Computed values

DFT-HSE06 run on Sn2PtS4Se2, sheet finished: lattice constant a = 3.667 Å, lattice constant b = 18.95 Å, height between the outermost atoms = 3.061 Å
DFT-r2SCAN run on ordered Ga0.6Al0.4As in No. 8, In-on-Ga substitution (site 2 of 2), substituted fraction x = 1/9 finished: lattice constant a = 6.979 Å, lattice constant b = 20.15 Å, lattice constant c = 4.031 Å, mean distance from the doped site to its 4 nearest neighbours = 2.604 Å, change in volume per atom = 1.524 %
DFT-PBEsol run on LaCo4B in P6/mmm, Gd substituting for La (18-fold site), 1 in 6 finished: lattice constant a = 5.035 Å, lattice constant c = 6.741 Å, mean distance from the doped site to its 18 nearest neighbours = 2.871 Å, change in volume per atom = -0.753 %
DFT-PBEsol run on TiGeO4 in No. 13, Er-on-Ti substitution, substituted fraction x = 1/4 finished: lattice constant a = 4.539 Å, lattice constant b = 5.437 Å, lattice constant c = 4.912 Å, mean distance from the doped site to its 6 nearest neighbours = 2.134 Å, change in volume per atom = 4.019 %
DFT-r2SCAN run on rhodium, Sn at a substitutional site, substituted fraction x = 1/27 finished: lattice constant a = 3.824 Å, mean distance from the doped site to its 12 nearest neighbours = 2.728 Å, change in volume per atom = 1.489 %
r²SCAN+D3(BJ) run on β-gallium telluride, Cd-on-Te substitution, substituted fraction x = 1/16 finished: lattice constant a = 4.077 Å, lattice constant c = 16.80 Å, mean distance from the doped site to its 3 nearest neighbours = 2.647 Å, change in volume per atom = -0.795 %
DFT-r2SCAN run on Cu3AsS4 in No. 215, Sb-on-S substitution, substituted fraction x = 1/16 finished: lattice constant a = 5.305 Å, mean distance from the doped site to its 4 nearest neighbours = 2.552 Å, change in volume per atom = 2.709 %
DFT-r2SCAN run on LaGa2Si2 in No. 164, Sb-on-Si substitution, substituted fraction x = 1/18 finished: lattice constant a = 4.324 Å, lattice constant c = 6.829 Å, mean distance from the doped site to its 4 nearest neighbours = 2.759 Å, change in volume per atom = 1.489 %
DFT-r2SCAN run on Hf2Zr2C3O in No. 166 finished: lattice constant a = 3.294 Å, lattice constant c = 32.16 Å
HSE06+D3 run on NiPSe3 in R-3 (remark: not the ground state) finished: lattice constant a = 6.146 Å, lattice constant c = 20.20 Å, density = 4.924 g/cm³, mean distance to the nearest neighbour = 2.265 Å, mean spacing of the layers = 6.734 Å
DFT-PBEsol run on Hf2ZnIn, (110)-cut slab, ca. 8 Å thick finished: lattice constant a = 4.271 Å, lattice constant b = 8.319 Å, mean distance to the nearest neighbour = 2.874 Å, height between the outermost atoms = 6.759 Å
r²SCAN+D3(BJ) run on ZrTiSe3Te in No. 156, Ga-on-Ti substitution, substituted fraction x = 1/4 finished: lattice constant a = 3.738 Å, lattice constant c = 12.63 Å, mean distance from the doped site to its 6 nearest neighbours = 2.721 Å, change in volume per atom = 1.481 %
DFT-r2SCAN run on Ti3VWC5 in No. 160 finished: lattice constant a = 3.037 Å, lattice constant c = 37.26 Å
DFT-r2SCAN run on KMnSbCl6 in No. 149 finished: lattice constant a = 6.761 Å, lattice constant c = 6.768 Å
DFT-PBEsol run on Fe2Ni5 in No. 166 finished: lattice constant a = 2.459 Å, lattice constant c = 42.42 Å, density = 9.084 g/cm³, mean distance to the nearest neighbour = 2.456 Å, shortest distance between two atoms = 2.448 Å
r²SCAN+D3(BJ) run on WMoSeTe3 in Pm finished: lattice constant a = 6.202 Å, lattice constant b = 3.436 Å, lattice constant c = 14.12 Å, β of the conventional cell = 94.39 °
DFT-r2SCAN run on tantalum tetratelluride in No. 15, Lu-on-Ta substitution, substituted fraction x = 1/6 finished: lattice constant a = 9.372 Å, lattice constant b = 9.390 Å, lattice constant c = 7.038 Å, mean distance from the doped site to its 8 nearest neighbours = 3.028 Å, change in volume per atom = 2.012 %
DFT-r2SCAN run on ScZrAl in No. 107, Hf-on-Zr substitution, substituted fraction x = 1/9 finished: lattice constant a = 3.183 Å, lattice constant c = 12.38 Å, mean distance from the doped site to its 12 nearest neighbours = 3.101 Å, change in volume per atom = -0.267 %
DFT-PBEsol run on Cs2Fe2TeI7 in No. 1, closely spaced dopants (remark: not the ground state) finished: lattice constant a = 7.274 Å, lattice constant b = 8.094 Å, lattice constant c = 18.15 Å, shortest distance between the two Te atoms = 2.741 Å
DFT-r2SCAN run on α-lead dioxide, Si-on-Pb substitution, substituted fraction x = 1/8 finished: lattice constant a = 4.908 Å, lattice constant b = 5.844 Å, lattice constant c = 5.356 Å, mean distance from the doped site to its 6 nearest neighbours = 1.846 Å, change in volume per atom = -6.661 %
DFT-PBEsol run on Y3Ag4InS8 in No. 12, Cu-on-Ag substitution (site 1 of 3), substituted fraction x = 1/8 finished: lattice constant a = 13.83 Å, lattice constant b = 7.979 Å, lattice constant c = 8.709 Å, mean distance from the doped site to its 2 nearest neighbours = 2.136 Å, change in volume per atom = -0.639 %
DFT-r2SCAN run on sodium hexafluorostannate in No. 136 finished: lattice constant a = 5.023 Å, lattice constant c = 10.05 Å [experimental value: a = 5.053, c = 10.122 Å (trirutile)]
DFT-PBEsol run on Mn2FeGe in P4/mmm, Ti substituting for Mn, 1 in 16 finished: lattice constant a = 3.637 Å, lattice constant c = 3.557 Å, mean distance from the doped site to its 12 nearest neighbours = 2.592 Å, change in volume per atom = 1.156 %
DFT-HSE06 run on Cs2HOCl in No. 11 finished: lattice constant a = 7.077 Å, lattice constant b = 4.738 Å, lattice constant c = 9.202 Å, density = 3.588 g/cm³, mean distance to the nearest neighbour = 2.236 Å, β of the conventional cell = 107.3 °
DFT-PBEsol run on HfTiNiSi3 in No. 38 finished: lattice constant a = 3.573 Å, lattice constant b = 3.718 Å, lattice constant c = 13.17 Å, density = 7.009 g/cm³, mean distance to the nearest neighbour = 2.514 Å, shortest distance between two atoms = 2.338 Å
DFT-PBEsol run on Pd15AuNi8Zn8 in No. 216 finished: lattice constant a = 11.91 Å
DFT-r2SCAN run on TaNbCo3Cu in Amm2, Mo substituting for Ta, 1 in 6 finished: lattice constant a = 7.778 Å, lattice constant b = 4.726 Å, lattice constant c = 8.227 Å, mean distance from the doped site to its 16 nearest neighbours = 2.790 Å, change in volume per atom = -0.280 %
DFT-r2SCAN run on Zr3Ti2TaN6 in No. 12 finished: lattice constant a = 5.444 Å, lattice constant b = 9.429 Å, lattice constant c = 5.429 Å, density = 8.018 g/cm³, mean distance to the nearest neighbour = 2.188 Å, β of the conventional cell = 109.5 °
DFT-r2SCAN run on MgCoNi2N in P2/m, O substituting for N, 1 in 6 finished: lattice constant a = 3.726 Å, lattice constant b = 3.824 Å, lattice constant c = 3.824 Å, mean distance from the doped site to its 6 nearest neighbours = 1.934 Å, change in volume per atom = 0.655 %
DFT-r2SCAN run on Pd2NiGe4 in No. 166 finished: lattice constant a = 3.861 Å, lattice constant c = 26.67 Å, density = 8.129 g/cm³, mean distance to the nearest neighbour = 2.484 Å, shortest distance between two atoms = 2.451 Å
DFT-r2SCAN run on Ca2CoC2N2 in No. 72, Al-on-Co substitution, substituted fraction x = 1/4 finished: lattice constant a = 7.298 Å, lattice constant b = 9.747 Å, lattice constant c = 5.022 Å, mean distance from the doped site to its 4 nearest neighbours = 2.001 Å, change in volume per atom = 2.059 %
DFT-r2SCAN run on Ag2CdSnS3Se in Cm finished: lattice constant a = 8.258 Å, lattice constant b = 8.146 Å, lattice constant c = 7.295 Å